First-principles data

crystal	symmetry	system	functional	remark	result
*Al(CH2CHCH2)(C2H5) → *Al(C2H5) + *CH2CHCH2 on the Al-terminated (100) facet of NiAl	-	-	rev-vdW-DF2	this method missed its lab check	energy barrier for the surface reaction from the adsorbed initial state 0.15 eV
hexagonal pentatitanium trisilicide	P63/mcm, hexagonal	chlorine in an interstitial position next to a titanium monovacancy, Ti vacancy at the 6g site	r²SCAN	not checked against measurements; a lower pair with a displaced host atom isn't counted	formation energy above that of the most favorable Cl site, at the Ti-rich extreme where the formation energy of a native defect falls to zero 3.30 eV; formation energy above that of the most favorable Cl site, at the Si-rich extreme where the formation energy of a native defect falls to zero 1.73 eV; ΔEf relative to the most stable Cl site (midpoint chemical potentials) 2.51 eV
α-cristobalite-type SiO2(101) with a surface NH2 concentration of 4.9 × 10¹⁸ m⁻²	-	O atom (bonded to N of the surface) of reacted O3 (split into H2NO (with NH2 from the slab, with no bond to the surface) and O2 (on Si)), θ = 0.61 nm⁻²	r2SCAN ΔSCF on r2SCAN+rVV10 geometries	its lab check passed, but had no case like this; one of several forms of this termination; the surface is metastable, as it has a lower form; other products may be lower	initial-state part of BE(O 1s) − BE(substrate O 1s) 2.27 eV
hexagonal lanthanum sesquioxide	-	yttrium atom occupying a lanthanum lattice site next to the oxygen self-interstitial, charge 0, at a 6-fold site of O, C1 symmetry, local vibrational mode: the only one, mainly a stretch of O-O	r²SCAN	-	proportion of the vibrational mode's kinetic energy localised on the oxygen of the defect 0.50; fraction of the mode's kinetic energy on one O atom 1.46 Å from the defect O atom 0.49; angle between the c axis and the displacement of the defect O atom 55 °
the (11-22)[1-100] symmetric tilt grain boundary in hcp Ru	-	pulled along its normal at 0 K with the lateral lattice held, 44-site bicrystal 4.7 Å across at its narrowest with boundaries 13 Å apart	PBEsol	not checked against measurements	Δσ_ITS relative to the perfect crystal pulled along the same direction in its primitive cell -20.4 %
In-Ga-Zn oxide (amorphous, 2:1:3 metal atomic ratio)	-	Zn atom (bonded to 5 O at 1.95 to 2.43 Å), pristine, quenched model 7	r²SCAN	such values missed their lab check; a learned potential made the glass	⁶⁷Zn NMR quadrupolar coupling parameter C_Q -29.5 MHz; ηQ 0.30
gaseous ZnCl(hfac)	-	name: chloro(hexafluoroacetylacetonato)zinc	binary-encounter-Bethe (BEB) theory on G0W0 levels//ωB97X-D3(BJ)	this method missed its lab check	total electron-impact ionization cross section at the peak 22.9 Å²
the aqueous cleavage of the Al-O bond of [AlF2(H2O)3-OH2]⁺ by water	-	3 further explicit waters, in pure water, water exchange	r2SCAN-D4/SMD//B3LYP-D4	this method missed its lab check; the change with temperature is unreliable; ωB97M-V's barriers on metals are below measured ones	per-bond log10 TST rate (rate in s⁻¹) in water alone at T = 80 °C 7.0
single Mn atom adsorbed at the B step edge (triangular microfacet) of Pt(111)	-	-	RPBE	-	energy change for attachment to the step from the lower terrace, relative to the terrace site -0.590 eV
inward hopping of B atoms at the RhAl(110) surface with Al/Rh termination	-	1.3 × 10¹⁴ B atoms/cm², migration from the most favorable site no deeper than 2.15 Å to the most favorable one 2.15–4.3 Å deep	r2SCAN+rVV10 + harmonic transition-state theory on rescaled rev-vdW-DF2 geometries and vibrations	not checked against measurements	log₁₀ k (T = 200 °C, k in s⁻¹) -14.2; log₁₀ k (T = 300 °C, k in s⁻¹) -9.5; log₁₀ k (T = 400 °C, k in s⁻¹) -6.1
a-Ga2O3	-	O atom (bonded to 3 Ga at 1.79 to 1.98 Å), pristine, quenched model 6	r²SCAN	such values missed their lab check; a learned potential made the glass	oxygen-17 quadrupolar coupling C_Q 5.09 MHz; ηQ 0.28
tetragonal zirconium(IV) silicate	I41/amd, tetragonal	oxygen divacancy, charge -1, spin 1/2, about C2 symmetry, nucleus: Zr with 6 O at 2.23 to 2.32 Å, with the most spin	DD-PBE0 on HSE06 geometries	hardly checked against measurements for such a metal; this charge is never the stable one; much of the isotropic part may be the PAW potential's error; the isotropic part is numerically unsure by about 3 MHz; the orbital term is left out, and may be large; the isotropic part lacks core polarization	⁹¹Zr Fermi contact term A_iso 142 MHz
the aqueous half-reaction [TiCl(OH)3(H2O)2] + e⁻ ⇌ [TiCl(OH)3(H2O)2]⁻	-	-	r2SCAN-D4/SMD//B3LYP-D4 with 12 explicit outer waters	the method's mean absolute error on like measurements is 0.30 V	E⁰ vs. standard hydrogen electrode -0.83 V
Br-doped cubic ZnS (F-43m) with 3.12% of the S sites substituted (8.0×10²⁰ cm⁻³)	-	periodically doped with neutral impurities, r2SCAN cell parameters from before doping, excluding SOC	LAK on r2SCAN geometries	not checked against measurements; the sampled k-points may miss some valleys	EF − EC (undoped host with the same number of electrons in jellium) 0.922 eV
wurtzite ZnO	P63mc	interstitial C, charge +1, 1 unpaired electron, no free-carrier scattering, averaged over directions	PBEsol (partly with r2SCAN force constants) + T-matrix and Boltzmann transport	the same calculation in r2SCAN missed its lab check on dopants that give free carriers; the defect's scattering is probably a little low; leaves out scattering by the defect's spin or reorientation; from a small supercell, whose images affect the defect strongly; rough, as an atom is too loosely held to be harmonic	number density of defects degrading the 300 K lattice thermal conductivity by 10% 1.3e+19 cm^-3; number density of defects degrading the 300 K lattice thermal conductivity by 50% 2.2e+20 cm^-3
intermediate of the gas-phase ligand exchange Ru(EtCp)(dmpd) + AlCl3 → Ru(dmpd)Cl + Al(EtCp)Cl2	-	singlet, with both the old and the new bonds; dmpd: 2,4-dimethylpentadienyl	ωB97X-D3(BJ)	-	aluminum–carbon distance for the bond that the reaction forms 1.98 Å; MBO of the Al–C bond that forms in the reaction 1.00